Simulation summary

Cd4S2SeTe in Cm, (010) surface plane, 6.4 Å film / HSE06@PBE / ionization energy 6.25 eV
rock-salt CrN in Fm-3m, (110) surface, 7.2 Å film / PBEsol (remark: not the ground state; doubtful) / mean distance to the nearest neighbour 1.916 Å / distance between the film's outermost nuclei 5.838 Å / shortest distance between two atoms 1.864 Å
Ga3AlP4 in P1, N(P) center (site 4 of 4), 1 in 16 / HSE06@PBE / computed widest gap near the Fermi level 2.010 eV / computed gap between filled and empty levels 2.010 eV
SiO2, (110)-oriented slab, about 11 Å thick / HSE06 / computed smallest direct gap 5.494 eV
GaZnAlO4 in R3m / PBEsol / lattice constant a 3.124 Å / lattice constant c 25.70 Å
HfPt3S3Te2Se3, sheet / HSE06 / computed band gap 0.85 eV
CuPt-ordered InGaSb2, (11-20) surface plane, 6.6 Å film / PBEsol / work function 4.53 eV
Ti3WC2 in Ima2, neutral v(C) center (next to 4 Ti and 2 W), 24-atom cell, from the pure elements / PBE / defect formation energy 2.26 eV